Calculated properties

- Li3YSc2S3Te3 in P31m, -0.8% biaxial strain in the (10-10) plane: HSE computed bandgap energy 2.00 eV
- Hf3ZrC2N2 in P4mm: r²SCAN density of states within about 0.2 eV of the Fermi energy 0.188 states/eV per atom
- Nb3In in Cmmm: WC (remark: doubtful) average band velocity magnitude at E_F 4.289 10⁵ m/s
- orthorhombic perovskite cadmium metastannate: SevenNet-l3i5 (machine-learned potential) volume per atom 12.7 Å^3/atom